Relaxed structures from a DFT study of the reaction SnH3* → SnH2* + H* (decomposition of an adsorbed fragment; the group's H moves to a surface Si atom that is three or more bonds from its site, and its Sn atom bonds to a surface Si atom that is two bonds from its site) at the two atoms of one dimer (Si-SnH3 and Si-H) on otherwise clean Si(001)-2×1

They can include metastable forms and reference structures, such as a clean host or a free molecule. Learned potentials proposed many of the starting structures, and made any amorphous part.

A slab (H38Si112Sn), relaxed in r2SCAN+rVV10 with the first 64 atoms held:
151
Lattice="15.3748 0 0 0 15.3748 0 0 0 25" pbc="T T F"
H 1.922 0.789 6
H 5.766 0.789 6
H 9.609 0.789 6
H 13.453 0.789 6
H 1.922 3.055 6
H 5.766 3.055 6
H 9.609 3.055 6
H 13.453 3.055 6
H 1.922 4.633 6
H 5.766 4.633 6
H 9.609 4.633 6
H 13.453 4.633 6
H 1.922 6.899 6
H 5.766 6.899 6
H 9.609 6.899 6
H 13.453 6.899 6
H 1.922 8.476 6
H 5.766 8.476 6
H 9.609 8.476 6
H 13.453 8.476 6
H 1.922 10.742 6
H 5.766 10.742 6
H 9.609 10.742 6
H 13.453 10.742 6
H 1.922 12.32 6
H 5.766 12.32 6
H 9.609 12.32 6
H 13.453 12.32 6
H 1.922 14.586 6
H 5.766 14.586 6
H 9.609 14.586 6
H 13.453 14.586 6
Si 1.922 1.922 6.968
Si 5.766 1.922 6.968
Si 9.609 1.922 6.968
Si 13.453 1.922 6.968
Si 1.922 5.766 6.968
Si 5.766 5.766 6.968
Si 9.609 5.766 6.968
Si 13.453 5.766 6.968
Si 1.922 9.609 6.968
Si 5.766 9.609 6.968
Si 9.609 9.609 6.968
Si 13.453 9.609 6.968
Si 1.922 13.453 6.968
Si 5.766 13.453 6.968
Si 9.609 13.453 6.968
Si 13.453 13.453 6.968
Si 0 1.922 8.327
Si 3.844 1.922 8.327
Si 7.687 1.922 8.327
Si 11.531 1.922 8.327
Si 0 5.766 8.327
Si 3.844 5.766 8.327
Si 7.687 5.766 8.327
Si 11.531 5.766 8.327
Si 0 9.609 8.327
Si 3.844 9.609 8.327
Si 7.687 9.609 8.327
Si 11.531 9.609 8.327
Si 0 13.453 8.327
Si 3.844 13.453 8.327
Si 7.687 13.453 8.327
Si 11.531 13.453 8.327
Si 15.309 0.001 9.682
Si 3.896 3.845 9.691
Si 7.666 3.845 9.693
Si 11.567 3.849 9.7
Si 15.346 3.843 9.692
Si 3.871 7.682 9.672
Si 7.637 7.686 9.676
Si 11.573 7.675 9.666
Si 15.327 7.685 9.674
Si 3.893 11.537 9.678
Si 7.663 11.535 9.676
Si 11.6 11.543 9.667
Si 15.363 11.534 9.685
Si 3.864 15.372 9.694
Si 7.631 15.371 9.694
Si 11.533 15.369 9.701
Si 1.887 0.001 10.943
Si 1.908 7.688 10.926
Si 9.611 7.659 10.906
Si 9.643 11.557 10.906
Si 1.937 3.848 10.956
Si 9.612 3.862 10.988
Si 1.948 11.529 10.958
Si 9.569 15.352 10.989
Si 13.423 0.004 11.145
Si 13.462 3.842 11.149
Si 5.746 7.677 11.123
Si 13.446 7.677 11.126
Si 5.777 11.547 11.122
Si 13.48 11.541 11.127
Si 5.789 3.846 11.15
Si 5.746 15.367 11.159
Si 9.7 9.608 12.132
Si 1.917 1.919 12.278
Si 9.595 1.919 12.294
Si 1.946 5.78 12.26
Si 9.599 5.799 12.318
Si 1.976 9.596 12.26
Si 9.551 13.414 12.319
Si 1.918 13.459 12.279
Si 5.752 9.614 12.486
Si 13.472 9.61 12.508
Si 13.459 13.454 12.55
Si 5.764 1.921 12.559
Si 13.445 1.921 12.567
Si 5.75 5.77 12.56
Si 13.421 5.766 12.554
Si 5.777 13.443 12.577
Si 7.87 9.614 13.515
Si 0.126 9.571 13.746
Si 11.435 9.605 13.713
Si 0.103 1.804 13.82
Si 7.783 1.822 13.83
Si 3.736 2.019 13.81
Si 11.414 2.025 13.826
Si 3.715 5.712 13.796
Si 11.39 5.73 13.828
Si 0.101 5.807 13.758
Si 3.753 9.66 13.796
Si 3.74 13.354 13.808
Si 11.419 13.399 13.786
Si 0.105 13.572 13.824
Si 7.756 5.864 13.86
Si 7.782 13.454 13.895
Si 1.032 3.814 14.537
Si 1.045 11.564 14.533
Si 10.489 0.015 14.561
Si 8.691 3.842 14.58
Si 2.853 15.372 14.559
Si 0.796 7.69 15.003
Si 3.199 7.689 14.977
Si 10.822 7.718 14.971
Si 8.42 7.862 14.991
Si 8.362 11.392 14.977
Si 10.763 11.472 14.978
Si 3.243 3.861 15.229
Si 10.91 3.867 15.236
Si 3.257 11.511 15.224
Si 0.625 0.002 15.286
Si 8.28 15.354 15.251
H 0.223 7.699 16.38
H 3.698 7.681 16.384
H 11.358 7.786 16.363
H 11.331 11.451 16.358
Sn 7.59 9.619 16.799
H 5.873 9.599 16.898
H 8.24 9.612 18.392

A slab (H36Si112Sn), relaxed in r2SCAN+rVV10 with the first 64 atoms held:
149
Lattice="15.3748 0 0 0 15.3748 0 0 0 25" pbc="T T F"
H 1.922 0.789 6
H 5.766 0.789 6
H 9.609 0.789 6
H 13.453 0.789 6
H 1.922 3.055 6
H 5.766 3.055 6
H 9.609 3.055 6
H 13.453 3.055 6
H 1.922 4.633 6
H 5.766 4.633 6
H 9.609 4.633 6
H 13.453 4.633 6
H 1.922 6.899 6
H 5.766 6.899 6
H 9.609 6.899 6
H 13.453 6.899 6
H 1.922 8.476 6
H 5.766 8.476 6
H 9.609 8.476 6
H 13.453 8.476 6
H 1.922 10.742 6
H 5.766 10.742 6
H 9.609 10.742 6
H 13.453 10.742 6
H 1.922 12.32 6
H 5.766 12.32 6
H 9.609 12.32 6
H 13.453 12.32 6
H 1.922 14.586 6
H 5.766 14.586 6
H 9.609 14.586 6
H 13.453 14.586 6
Si 1.922 1.922 6.968
Si 5.766 1.922 6.968
Si 9.609 1.922 6.968
Si 13.453 1.922 6.968
Si 1.922 5.766 6.968
Si 5.766 5.766 6.968
Si 9.609 5.766 6.968
Si 13.453 5.766 6.968
Si 1.922 9.609 6.968
Si 5.766 9.609 6.968
Si 9.609 9.609 6.968
Si 13.453 9.609 6.968
Si 1.922 13.453 6.968
Si 5.766 13.453 6.968
Si 9.609 13.453 6.968
Si 13.453 13.453 6.968
Si 0 1.922 8.327
Si 3.844 1.922 8.327
Si 7.687 1.922 8.327
Si 11.531 1.922 8.327
Si 0 5.766 8.327
Si 3.844 5.766 8.327
Si 7.687 5.766 8.327
Si 11.531 5.766 8.327
Si 0 9.609 8.327
Si 3.844 9.609 8.327
Si 7.687 9.609 8.327
Si 11.531 9.609 8.327
Si 0 13.453 8.327
Si 3.844 13.453 8.327
Si 7.687 13.453 8.327
Si 11.531 13.453 8.327
Si 15.311 0.001 9.681
Si 3.897 3.846 9.69
Si 7.665 3.845 9.691
Si 11.565 3.848 9.699
Si 15.347 3.844 9.692
Si 3.864 7.682 9.675
Si 7.632 7.685 9.674
Si 11.569 7.675 9.666
Si 15.327 7.684 9.676
Si 3.897 11.537 9.677
Si 7.669 11.536 9.68
Si 11.599 11.543 9.667
Si 15.366 11.533 9.685
Si 3.867 15.373 9.692
Si 7.63 15.371 9.692
Si 11.531 15.369 9.701
Si 1.891 0.002 10.939
Si 1.903 7.688 10.939
Si 9.605 7.658 10.903
Si 9.649 11.56 10.918
Si 1.939 3.849 10.956
Si 9.61 3.862 10.987
Si 1.952 11.527 10.956
Si 9.567 15.349 10.988
Si 13.424 0.005 11.141
Si 5.79 3.844 11.149
Si 13.46 3.841 11.146
Si 5.741 7.676 11.122
Si 13.444 7.674 11.123
Si 5.781 11.548 11.123
Si 13.481 11.541 11.124
Si 5.747 15.366 11.158
Si 9.698 9.605 12.134
Si 1.917 1.918 12.273
Si 9.592 1.919 12.288
Si 1.947 5.777 12.272
Si 9.595 5.799 12.316
Si 1.979 9.598 12.272
Si 9.555 13.418 12.336
Si 1.923 13.46 12.271
Si 5.751 9.613 12.483
Si 13.468 9.609 12.501
Si 13.469 13.456 12.543
Si 5.765 1.92 12.558
Si 13.444 1.92 12.563
Si 5.75 5.768 12.558
Si 13.412 5.765 12.551
Si 5.779 13.445 12.579
Si 7.865 9.612 13.514
Si 11.44 9.597 13.713
Si 0.103 1.804 13.814
Si 7.783 1.815 13.83
Si 3.735 2.021 13.807
Si 11.41 2.022 13.816
Si 3.722 5.706 13.8
Si 11.384 5.728 13.827
Si 0.084 5.801 13.764
Si 0.11 9.573 13.752
Si 3.761 9.665 13.8
Si 3.74 13.352 13.805
Si 11.442 13.405 13.797
Si 0.113 13.572 13.814
Si 7.754 5.863 13.859
Si 7.78 13.461 13.903
Si 1.028 3.815 14.539
Si 1.04 11.56 14.533
Si 2.851 15.373 14.55
Si 10.495 0.01 14.565
Si 8.687 3.838 14.575
Si 0.82 7.687 14.945
Si 10.743 11.475 14.921
Si 3.217 7.689 14.975
Si 10.821 7.714 14.975
Si 8.418 7.861 14.992
Si 8.354 11.393 14.975
Si 3.242 3.858 15.234
Si 10.905 3.862 15.229
Si 3.254 11.513 15.228
Si 0.625 0.001 15.279
Si 8.283 15.356 15.266
H 3.701 7.681 16.387
H 11.354 7.777 16.369
Sn 7.593 9.62 16.8
H 5.876 9.594 16.903
H 8.25 9.609 18.39

A slab (H38Si112Sn), relaxed in r2SCAN+rVV10 with the first 64 atoms held:
151
Lattice="15.3748 0 0 0 15.3748 0 0 0 25" pbc="T T F"
H 1.922 0.789 6
H 5.766 0.789 6
H 9.609 0.789 6
H 13.453 0.789 6
H 1.922 3.055 6
H 5.766 3.055 6
H 9.609 3.055 6
H 13.453 3.055 6
H 1.922 4.633 6
H 5.766 4.633 6
H 9.609 4.633 6
H 13.453 4.633 6
H 1.922 6.899 6
H 5.766 6.899 6
H 9.609 6.899 6
H 13.453 6.899 6
H 1.922 8.476 6
H 5.766 8.476 6
H 9.609 8.476 6
H 13.453 8.476 6
H 1.922 10.742 6
H 5.766 10.742 6
H 9.609 10.742 6
H 13.453 10.742 6
H 1.922 12.32 6
H 5.766 12.32 6
H 9.609 12.32 6
H 13.453 12.32 6
H 1.922 14.586 6
H 5.766 14.586 6
H 9.609 14.586 6
H 13.453 14.586 6
Si 1.922 1.922 6.968
Si 5.766 1.922 6.968
Si 9.609 1.922 6.968
Si 13.453 1.922 6.968
Si 1.922 5.766 6.968
Si 5.766 5.766 6.968
Si 9.609 5.766 6.968
Si 13.453 5.766 6.968
Si 1.922 9.609 6.968
Si 5.766 9.609 6.968
Si 9.609 9.609 6.968
Si 13.453 9.609 6.968
Si 1.922 13.453 6.968
Si 5.766 13.453 6.968
Si 9.609 13.453 6.968
Si 13.453 13.453 6.968
Si 0 1.922 8.327
Si 3.844 1.922 8.327
Si 7.687 1.922 8.327
Si 11.531 1.922 8.327
Si 0 5.766 8.327
Si 3.844 5.766 8.327
Si 7.687 5.766 8.327
Si 11.531 5.766 8.327
Si 0 9.609 8.327
Si 3.844 9.609 8.327
Si 7.687 9.609 8.327
Si 11.531 9.609 8.327
Si 0 13.453 8.327
Si 3.844 13.453 8.327
Si 7.687 13.453 8.327
Si 11.531 13.453 8.327
Si 3.872 -0.001 9.698
Si 15.318 -0.001 9.68
Si 3.887 3.847 9.688
Si 7.646 3.847 9.687
Si 11.547 3.847 9.705
Si 15.339 3.842 9.694
Si 3.884 7.681 9.677
Si 7.647 7.684 9.683
Si 11.584 7.677 9.66
Si 15.341 7.686 9.669
Si 3.881 11.535 9.672
Si 7.652 11.533 9.67
Si 11.588 11.545 9.673
Si 15.35 11.535 9.69
Si 7.649 15.373 9.701
Si 11.551 15.368 9.696
Si 1.893 0.002 10.945
Si 1.918 7.688 10.926
Si 9.632 7.662 10.905
Si 9.622 11.56 10.906
Si 1.931 3.848 10.957
Si 9.581 3.866 10.989
Si 1.939 11.528 10.956
Si 9.6 15.355 10.99
Si 13.446 3.832 11.148
Si 5.771 3.853 11.147
Si 5.758 7.668 11.138
Si 13.461 7.686 11.11
Si 5.764 11.538 11.108
Si 13.466 11.55 11.141
Si 13.438 15.368 11.143
Si 5.763 -0.001 11.163
Si 9.7 9.611 12.132
Si 1.913 1.92 12.281
Si 9.595 1.924 12.295
Si 1.95 5.78 12.26
Si 9.552 5.804 12.317
Si 1.977 9.596 12.26
Si 9.6 13.419 12.321
Si 1.912 13.457 12.279
Si 13.446 5.773 12.524
Si 5.751 9.617 12.487
Si 13.473 9.606 12.507
Si 5.763 1.933 12.56
Si 13.445 1.909 12.565
Si 5.767 5.761 12.584
Si 5.756 13.433 12.555
Si 13.433 13.46 12.576
Si 7.87 9.606 13.515
Si 0.126 9.571 13.746
Si 11.435 9.613 13.713
Si 0.099 1.796 13.822
Si 11.415 1.811 13.826
Si 3.734 2.027 13.811
Si 7.782 2.027 13.83
Si 3.719 5.709 13.796
Si 0.107 5.81 13.758
Si 11.421 5.824 13.782
Si 3.751 9.662 13.796
Si 3.732 13.346 13.808
Si 11.391 13.49 13.831
Si 0.097 13.573 13.822
Si 7.779 5.76 13.89
Si 7.756 13.347 13.864
Si 2.855 -0.001 14.549
Si 1.018 3.809 14.539
Si 1.038 11.567 14.533
Si 8.676 0.002 14.581
Si 10.506 3.827 14.559
Si 0.8 7.693 15.003
Si 3.203 7.688 14.976
Si 10.76 7.747 14.977
Si 8.359 7.825 14.973
Si 8.426 11.353 14.995
Si 10.827 11.5 14.973
Si 3.228 3.864 15.231
Si 8.297 3.866 15.246
Si 3.25 11.508 15.232
Si 10.894 15.35 15.234
Si 0.632 15.371 15.286
H 0.225 7.699 16.38
H 3.702 7.684 16.383
H 11.324 7.766 16.359
H 11.363 11.43 16.365
Sn 7.592 9.595 16.799
H 5.875 9.636 16.903
H 8.247 9.596 18.39

A slab (H36Si112Sn), relaxed in r2SCAN+rVV10 with the first 64 atoms held:
149
Lattice="15.3748 0 0 0 15.3748 0 0 0 25" pbc="T T F"
H 1.922 0.789 6
H 5.766 0.789 6
H 9.609 0.789 6
H 13.453 0.789 6
H 1.922 3.055 6
H 5.766 3.055 6
H 9.609 3.055 6
H 13.453 3.055 6
H 1.922 4.633 6
H 5.766 4.633 6
H 9.609 4.633 6
H 13.453 4.633 6
H 1.922 6.899 6
H 5.766 6.899 6
H 9.609 6.899 6
H 13.453 6.899 6
H 1.922 8.476 6
H 5.766 8.476 6
H 9.609 8.476 6
H 13.453 8.476 6
H 1.922 10.742 6
H 5.766 10.742 6
H 9.609 10.742 6
H 13.453 10.742 6
H 1.922 12.32 6
H 5.766 12.32 6
H 9.609 12.32 6
H 13.453 12.32 6
H 1.922 14.586 6
H 5.766 14.586 6
H 9.609 14.586 6
H 13.453 14.586 6
Si 1.922 1.922 6.968
Si 5.766 1.922 6.968
Si 9.609 1.922 6.968
Si 13.453 1.922 6.968
Si 1.922 5.766 6.968
Si 5.766 5.766 6.968
Si 9.609 5.766 6.968
Si 13.453 5.766 6.968
Si 1.922 9.609 6.968
Si 5.766 9.609 6.968
Si 9.609 9.609 6.968
Si 13.453 9.609 6.968
Si 1.922 13.453 6.968
Si 5.766 13.453 6.968
Si 9.609 13.453 6.968
Si 13.453 13.453 6.968
Si 0 1.922 8.327
Si 3.844 1.922 8.327
Si 7.687 1.922 8.327
Si 11.531 1.922 8.327
Si 0 5.766 8.327
Si 3.844 5.766 8.327
Si 7.687 5.766 8.327
Si 11.531 5.766 8.327
Si 0 9.609 8.327
Si 3.844 9.609 8.327
Si 7.687 9.609 8.327
Si 11.531 9.609 8.327
Si 0 13.453 8.327
Si 3.844 13.453 8.327
Si 7.687 13.453 8.327
Si 11.531 13.453 8.327
Si 3.876 -0.001 9.696
Si 15.319 -0.001 9.679
Si 3.888 3.847 9.687
Si 7.647 3.847 9.686
Si 11.546 3.847 9.704
Si 15.341 3.842 9.694
Si 3.877 7.68 9.68
Si 7.642 7.683 9.68
Si 11.58 7.677 9.66
Si 15.34 7.686 9.67
Si 3.884 11.535 9.672
Si 7.657 11.533 9.673
Si 11.588 11.545 9.673
Si 15.352 11.535 9.691
Si 7.651 15.373 9.7
Si 11.549 15.367 9.697
Si 1.897 0.002 10.94
Si 1.912 7.689 10.938
Si 9.626 7.657 10.903
Si 9.627 11.558 10.916
Si 1.933 3.849 10.957
Si 9.58 3.864 10.989
Si 1.942 11.528 10.956
Si 9.6 15.352 10.994
Si 13.446 3.833 11.145
Si 5.773 3.853 11.145
Si 5.754 7.666 11.136
Si 13.458 7.686 11.107
Si 5.768 11.539 11.107
Si 13.466 11.551 11.139
Si 13.439 15.371 11.141
Si 5.765 0 11.162
Si 9.699 9.604 12.133
Si 1.917 1.918 12.275
Si 9.594 1.922 12.294
Si 1.952 5.779 12.271
Si 9.549 5.802 12.317
Si 1.98 9.599 12.271
Si 9.603 13.414 12.334
Si 1.917 13.458 12.273
Si 13.438 5.774 12.52
Si 5.751 9.616 12.482
Si 13.467 9.607 12.501
Si 5.765 1.933 12.558
Si 13.446 1.911 12.562
Si 5.77 5.759 12.582
Si 5.759 13.435 12.554
Si 13.441 13.463 12.572
Si 7.866 9.601 13.512
Si 11.439 9.61 13.713
Si 0.103 1.798 13.815
Si 11.417 1.819 13.82
Si 3.737 2.029 13.808
Si 7.781 2.032 13.83
Si 3.727 5.706 13.8
Si 0.09 5.806 13.763
Si 11.416 5.828 13.782
Si 0.111 9.576 13.751
Si 3.761 9.667 13.8
Si 3.735 13.348 13.804
Si 11.408 13.506 13.835
Si 0.104 13.575 13.815
Si 7.78 5.76 13.892
Si 7.755 13.349 13.868
Si 2.862 0.001 14.547
Si 1.019 3.812 14.537
Si 1.038 11.565 14.532
Si 8.675 0.006 14.575
Si 10.502 3.832 14.554
Si 0.823 7.693 14.945
Si 10.81 11.509 14.917
Si 3.221 7.689 14.974
Si 10.761 7.748 14.983
Si 8.359 7.824 14.973
Si 8.425 11.351 14.991
Si 3.231 3.862 15.233
Si 3.253 11.512 15.231
Si 10.893 15.363 15.232
Si 0.638 -0.001 15.278
Si 8.296 3.868 15.253
H 3.703 7.685 16.386
H 11.323 7.761 16.366
Sn 7.595 9.596 16.799
H 5.877 9.636 16.897
H 8.247 9.593 18.391

A slab (H36Si112Sn), relaxed in r2SCAN+rVV10 with the first 64 atoms held:
149
Lattice="15.3748 0 0 0 15.3748 0 0 0 25" pbc="T T F"
H 1.922 0.789 6
H 5.766 0.789 6
H 9.609 0.789 6
H 13.453 0.789 6
H 1.922 3.055 6
H 5.766 3.055 6
H 9.609 3.055 6
H 13.453 3.055 6
H 1.922 4.633 6
H 5.766 4.633 6
H 9.609 4.633 6
H 13.453 4.633 6
H 1.922 6.899 6
H 5.766 6.899 6
H 9.609 6.899 6
H 13.453 6.899 6
H 1.922 8.476 6
H 5.766 8.476 6
H 9.609 8.476 6
H 13.453 8.476 6
H 1.922 10.742 6
H 5.766 10.742 6
H 9.609 10.742 6
H 13.453 10.742 6
H 1.922 12.32 6
H 5.766 12.32 6
H 9.609 12.32 6
H 13.453 12.32 6
H 1.922 14.586 6
H 5.766 14.586 6
H 9.609 14.586 6
H 13.453 14.586 6
Si 1.922 1.922 6.968
Si 5.766 1.922 6.968
Si 9.609 1.922 6.968
Si 13.453 1.922 6.968
Si 1.922 5.766 6.968
Si 5.766 5.766 6.968
Si 9.609 5.766 6.968
Si 13.453 5.766 6.968
Si 1.922 9.609 6.968
Si 5.766 9.609 6.968
Si 9.609 9.609 6.968
Si 13.453 9.609 6.968
Si 1.922 13.453 6.968
Si 5.766 13.453 6.968
Si 9.609 13.453 6.968
Si 13.453 13.453 6.968
Si 0 1.922 8.327
Si 3.844 1.922 8.327
Si 7.687 1.922 8.327
Si 11.531 1.922 8.327
Si 0 5.766 8.327
Si 3.844 5.766 8.327
Si 7.687 5.766 8.327
Si 11.531 5.766 8.327
Si 0 9.609 8.327
Si 3.844 9.609 8.327
Si 7.687 9.609 8.327
Si 11.531 9.609 8.327
Si 0 13.453 8.327
Si 3.844 13.453 8.327
Si 7.687 13.453 8.327
Si 11.531 13.453 8.327
Si 3.875 0 9.692
Si 7.645 0.007 9.702
Si 11.53 0.007 9.705
Si 3.898 3.837 9.668
Si 7.66 3.839 9.672
Si 11.598 3.833 9.668
Si 15.363 3.841 9.68
Si 3.862 7.693 9.676
Si 7.636 7.688 9.677
Si 11.569 7.698 9.668
Si 15.325 7.691 9.673
Si 3.908 11.53 9.687
Si 7.673 11.532 9.698
Si 11.565 11.525 9.705
Si 15.347 11.53 9.693
Si 15.316 15.372 9.678
Si 1.953 3.841 10.939
Si 9.637 3.82 10.906
Si 1.899 7.691 10.938
Si 9.611 7.748 10.915
Si 1.949 11.531 10.94
Si 1.896 15.368 10.936
Si 9.583 0.016 11.022
Si 9.616 11.531 11.001
Si 5.774 3.821 11.116
Si 13.481 3.836 11.124
Si 5.738 7.71 11.12
Si 13.445 7.706 11.121
Si 13.428 15.352 11.133
Si 5.792 11.532 11.153
Si 13.463 11.523 11.153
Si 5.753 15.367 11.161
Si 9.667 5.777 12.117
Si 1.92 1.917 12.259
Si 1.938 5.766 12.26
Si 1.914 9.609 12.27
Si 9.585 9.598 12.331
Si 1.919 13.451 12.27
Si 9.585 13.456 12.344
Si 9.54 1.986 12.352
Si 13.489 1.907 12.52
Si 5.736 5.764 12.463
Si 13.505 5.769 12.496
Si 5.761 1.923 12.566
Si 5.774 9.606 12.566
Si 13.423 9.601 12.567
Si 5.784 13.446 12.578
Si 13.435 13.446 12.565
Si 7.838 5.768 13.513
Si 11.46 5.814 13.677
Si 0.117 1.799 13.807
Si 11.487 1.864 13.808
Si 3.727 2.022 13.796
Si 3.756 5.661 13.795
Si 0.125 5.873 13.792
Si 0.092 9.496 13.799
Si 3.736 9.721 13.797
Si 11.388 9.657 13.819
Si 3.74 13.342 13.803
Si 0.099 13.552 13.8
Si 7.745 1.879 13.898
Si 7.777 9.592 13.867
Si 11.426 13.287 13.853
Si 7.799 13.47 13.853
Si 0.993 3.838 14.527
Si 10.595 3.85 14.541
Si 2.862 7.69 14.528
Si 0.981 11.522 14.537
Si 2.846 15.366 14.536
Si 10.473 15.285 14.577
Si 8.272 3.961 14.97
Si 8.388 7.544 14.953
Si 10.788 7.667 14.961
Si 8.452 11.527 15.052
Si 3.217 3.844 15.248
Si 8.256 15.36 15.229
Si 0.637 7.684 15.255
Si 3.205 11.529 15.258
Si 10.873 11.475 15.259
Si 0.622 15.36 15.268
H 11.321 7.561 16.352
H 7.825 11.527 16.408
Sn 7.672 5.803 16.808
H 5.965 5.741 17.014
H 8.425 5.75 18.353

A slab (H36Si112Sn), relaxed in r2SCAN+rVV10 with the first 64 atoms held:
149
Lattice="15.3748 0 0 0 15.3748 0 0 0 25" pbc="T T F"
H 1.922 0.789 6
H 5.766 0.789 6
H 9.609 0.789 6
H 13.453 0.789 6
H 1.922 3.055 6
H 5.766 3.055 6
H 9.609 3.055 6
H 13.453 3.055 6
H 1.922 4.633 6
H 5.766 4.633 6
H 9.609 4.633 6
H 13.453 4.633 6
H 1.922 6.899 6
H 5.766 6.899 6
H 9.609 6.899 6
H 13.453 6.899 6
H 1.922 8.476 6
H 5.766 8.476 6
H 9.609 8.476 6
H 13.453 8.476 6
H 1.922 10.742 6
H 5.766 10.742 6
H 9.609 10.742 6
H 13.453 10.742 6
H 1.922 12.32 6
H 5.766 12.32 6
H 9.609 12.32 6
H 13.453 12.32 6
H 1.922 14.586 6
H 5.766 14.586 6
H 9.609 14.586 6
H 13.453 14.586 6
Si 1.922 1.922 6.968
Si 5.766 1.922 6.968
Si 9.609 1.922 6.968
Si 13.453 1.922 6.968
Si 1.922 5.766 6.968
Si 5.766 5.766 6.968
Si 9.609 5.766 6.968
Si 13.453 5.766 6.968
Si 1.922 9.609 6.968
Si 5.766 9.609 6.968
Si 9.609 9.609 6.968
Si 13.453 9.609 6.968
Si 1.922 13.453 6.968
Si 5.766 13.453 6.968
Si 9.609 13.453 6.968
Si 13.453 13.453 6.968
Si 0 1.922 8.327
Si 3.844 1.922 8.327
Si 7.687 1.922 8.327
Si 11.531 1.922 8.327
Si 0 5.766 8.327
Si 3.844 5.766 8.327
Si 7.687 5.766 8.327
Si 11.531 5.766 8.327
Si 0 9.609 8.327
Si 3.844 9.609 8.327
Si 7.687 9.609 8.327
Si 11.531 9.609 8.327
Si 0 13.453 8.327
Si 3.844 13.453 8.327
Si 7.687 13.453 8.327
Si 11.531 13.453 8.327
Si 3.869 0.002 9.692
Si 7.636 0.002 9.699
Si 11.527 0.006 9.703
Si 15.313 0.001 9.679
Si 3.901 3.837 9.671
Si 7.669 3.84 9.678
Si 11.602 3.833 9.67
Si 15.361 3.842 9.685
Si 3.863 7.693 9.676
Si 7.641 7.692 9.682
Si 11.571 7.7 9.669
Si 15.326 7.689 9.675
Si 3.902 11.53 9.684
Si 7.662 11.529 9.689
Si 11.564 11.523 9.699
Si 15.347 11.53 9.689
Si 1.892 -0.001 10.938
Si 1.956 3.842 10.941
Si 9.648 3.814 10.915
Si 1.9 7.687 10.939
Si 9.616 7.723 10.922
Si 1.945 11.532 10.94
Si 9.572 0.017 11.008
Si 9.607 11.509 10.981
Si 13.424 0.003 11.132
Si 5.78 3.825 11.119
Si 13.481 3.841 11.135
Si 5.739 7.701 11.12
Si 13.445 7.692 11.124
Si 5.786 11.531 11.148
Si 13.462 11.526 11.145
Si 5.747 0.006 11.16
Si 9.697 5.766 12.138
Si 1.918 1.92 12.267
Si 9.55 1.963 12.34
Si 1.942 5.765 12.268
Si 1.914 9.609 12.265
Si 9.568 9.589 12.325
Si 9.562 13.437 12.294
Si 1.918 13.454 12.268
Si 13.46 1.921 12.546
Si 5.753 5.763 12.475
Si 13.485 5.771 12.525
Si 13.459 13.459 12.54
Si 5.771 1.932 12.577
Si 5.759 9.603 12.558
Si 13.449 9.599 12.55
Si 5.764 13.452 12.56
Si 7.862 5.765 13.517
Si 11.44 5.777 13.717
Si 0.108 1.81 13.808
Si 3.732 2.029 13.803
Si 11.433 1.977 13.806
Si 3.765 5.659 13.8
Si 0.123 5.873 13.795
Si 0.102 9.493 13.804
Si 11.41 9.585 13.792
Si 3.728 9.72 13.797
Si 3.732 13.347 13.803
Si 11.426 13.415 13.782
Si 7.785 13.495 13.824
Si 0.104 13.561 13.804
Si 7.768 1.925 13.902
Si 7.758 9.557 13.863
Si 2.851 0.001 14.543
Si 0.996 3.842 14.534
Si 2.866 7.684 14.533
Si 0.981 11.526 14.534
Si 10.459 0.01 14.567
Si 10.733 3.906 14.926
Si 8.341 3.987 14.984
Si 8.379 7.533 14.982
Si 10.783 7.645 14.978
Si 8.343 11.532 15.021
Si 10.741 11.509 14.952
Si 8.251 -0.001 15.211
Si 3.221 3.847 15.257
Si 0.641 7.68 15.262
Si 3.204 11.532 15.258
Si 0.624 15.372 15.268
H 11.33 7.606 16.366
H 7.855 11.543 16.43
Sn 7.574 5.772 16.795
H 5.855 5.786 16.901
H 8.226 5.779 18.387
